DFT results

gas-phase ion-pair formation e⁻ + AlH(vinyl) → AlH⁺ + C2H3⁻ + e⁻
functional: r2SCAN-D4//ωB97X-D3(BJ)
remark: not checked against measurements
0 K thermochemical limit for the reaction: 10.00 eV

the gas-phase ion-pair formation e⁻ + CoCp(CO)(NH3) → CoCp(CO)⁻ + NH3⁺ + e⁻
functional: B2GP-PLYP-D3(BJ)//ωB97X-D3(BJ)
remark: not checked against measurements; a ground state's spin is unsure; spin-contaminated
0 K thermochemical limit for the reaction: 9.54 eV

dissociative electron capture by gaseous SiHCl2 to give SiCl2⁻ and atomic hydrogen
functional: B2GP-PLYP-D3(BJ)//ωB97X-D3(BJ)
remark: not checked against measurements
0 K thermochemical limit for the reaction: 0.82 eV

the gas-phase dissociative ionization e⁻ + GeCl(OEt) → GeCl + OEt⁺ (rearranged) + 2 e⁻
functional: ωB97M-V//ωB97X-D3(BJ)
remark: not checked against measurements
0 K thermochemical limit for the reaction: 10.14 eV

the gas-phase dissociative ionization e⁻ + Ta(NMe2) → Ta + NMe2⁺ + 2 e⁻
functional: ωB97M-V//ωB97X-D3(BJ)
remark: not checked against measurements; an atom's spin-orbit lowering may be too small; a ground state's spin is unsure; the ion is taken intact, though it has a lower isomer
0 K thermochemical limit for the reaction: 12.23 eV

gas-phase dissociative ionization e⁻ + ZnEtI → ZnEt⁺ + I + 2 e⁻
functional: B2GP-PLYP-D3(BJ)//ωB97X-D3(BJ)
remark: not checked against measurements
0 K thermochemical limit for the reaction: 10.34 eV

O-atom loss on electron ionization of gaseous PO2I (products: POI⁺ + O + 2 e⁻)
functional: r2SCAN-D4//ωB97X-D3(BJ)
remark: not checked against measurements
0 K thermochemical limit for the reaction: 14.86 eV

gas-phase ion-pair formation e⁻ + TiPhCl3 → TiCl3⁻ + Ph⁺ + e⁻
functional: PBE0-D3(BJ)//ωB97X-D3(BJ)
remark: not checked against measurements
0 K thermochemical limit for the reaction: 8.79 eV

gas-phase dissociative ionization e⁻ + AlCl(OEt) → AlCl⁺ + OEt + 2 e⁻
functional: r2SCAN-D4//ωB97X-D3(BJ)
remark: not checked against measurements; a structure keeps a stray imaginary mode
0 K thermochemical limit for the reaction: 11.88 eV

dissociative electron ionisation of isolated TeCl(SH) (products: TeCl, SH⁺, 2 e⁻)
functional: r2SCAN-D4//ωB97X-D3(BJ)
remark: not checked against measurements
0 K thermochemical limit for the reaction: 12.60 eV

gas-phase dissociative ionization e⁻ + WOCl4(NHMe2) → WOCl4⁺ + HNMe2 + 2 e⁻
functional: r2SCAN-D4//ωB97X-D3(BJ)
remark: not checked against measurements
0 K thermochemical limit for the reaction: 11.20 eV

gas-phase dissociative electron attachment e⁻ + TiCl3(OMe) → TiCl3⁻ + OCH3
functional: B2GP-PLYP-D3(BJ)//ωB97X-D3(BJ)
remark: not checked against measurements
0 K thermochemical limit for the reaction: 2.29 eV

dissociative ionization of gaseous WO by electron impact to give W + O⁺ + 2 e⁻
functional: PBE0-D3(BJ)//ωB97X-D3(BJ)
remark: not checked against measurements; includes a large, rough spin-orbit shift; a ground state's spin is unsure
0 K thermochemical limit for the reaction: 20.63 eV

gas-phase dissociative ionization e⁻ + nPr → C2H4⁺ + CH3 + 2 e⁻, parent molecule: propyl radical
functional: ωB97M-V//ωB97X-D3(BJ)
remark: not checked against measurements
0 K thermochemical limit for the reaction: 11.25 eV

dissociative electron capture by gaseous ReF5 to give ReF4⁻ and atomic fluorine
functional: B2GP-PLYP-D3(BJ)//ωB97X-D3(BJ)
remark: not checked against measurements; a ground state's spin is unsure
0 K thermochemical limit for the reaction: 0.98 eV

gas-phase dissociative ionization e⁻ + SnHEt → SnEt⁺ + H + 2 e⁻
functional: B2GP-PLYP-D3(BJ)//ωB97X-D3(BJ)
remark: not checked against measurements
0 K thermochemical limit for the reaction: 9.16 eV